Computed values

SnGe7 (Pmm2, #25), (001) biaxial strain, ε = +1.6% by PBE -> energy relative to the unstrained structure 4.604 meV per atom, avg. in-plane stress (+ = tension) 1.852 GPa
NaLaTi2O6 (Amm2), +1.2% biaxial strain in the (010) plane by PBEsol -> energy relative to the unstrained structure 3.439 meV per atom, avg. in-plane stress (+ = tension) 4.160 GPa
γ-potassium nitrate, +3% [1-100] uniaxial strain by LDA (remark: doubtful: it relaxed to a cell whose proportions differ from the given one's by over 8%) -> energy relative to the unstrained structure 1.386 meV per atom, uniaxial tensile stress (negative in compression) 1.188 GPa
GaAlAsSb (P3m1, #156), +2.4% [1-100] uniaxial strain by PBE -> energy relative to the unstrained structure 3.681 meV per atom, uniaxial tensile stress (negative in compression) 1.903 GPa
BaSrTi2O6 (BST50) (P4/mmm, #123), (001) biaxial strain, ε = +3% by PBEsol -> energy relative to the unstrained structure 22.46 meV per atom, avg. in-plane stress (+ = tension) 9.563 GPa
wurtzite gallium antimonide, -1.5% [0001] uniaxial strain by PBEsol -> energy relative to the unstrained structure 2.251 meV per atom, uniaxial tensile stress (negative in compression) -1.519 GPa
4H-zinc sulfide (P63mc, #186), under biaxial strain of -2.25% in the (0001) plane, other dimensions fixed by PBEsol -> energy relative to the unstrained structure 12.68 meV per atom, avg. in-plane stress (+ = tension) -4.647 GPa
alpha-BaSnP2O8, uniaxially strained by +2.4% along [001], zero transverse strain by PBEsol -> energy relative to the unstrained structure 3.156 meV per atom, uniaxial tensile stress (negative in compression) 2.932 GPa
Hf2Ti2AlN3 (P63/mmc, #194), (0001) biaxial strain, ε = +2% by PET-MAD-S 1.6 (machine-learned potential) -> energy relative to the unstrained structure 9.838 meV per atom, avg. in-plane stress (+ = tension) 6.155 GPa
Cu6SnMoS8 (Pm, #6), (001) biaxial strain, ε = +1% by PBEsol -> energy relative to the unstrained structure 1.272 meV per atom, avg. in-plane stress (+ = tension) 1.207 GPa
Ru4Ge3Si (R3, #146), (11-20) biaxial strain, ε = -1% by PET-MAD-S 1.6 (machine-learned potential) -> energy relative to the unstrained structure 2.619 meV per atom, avg. in-plane stress (+ = tension) -3.008 GPa
ZrTiSn2S8 (C2/m, #12), (001) biaxial strain, ε = -2.4% by r2SCAN -> energy relative to the unstrained structure 9.688 meV per atom, avg. in-plane stress (+ = tension) -2.858 GPa